First-principles data

Crystal, Space group, Theory, Formation enthalpy [eV per atom]
PdCd15Ge8Si8P32, P-4, r²SCANh, -0.23
La3O, R-3c, r²SCAN, -1.47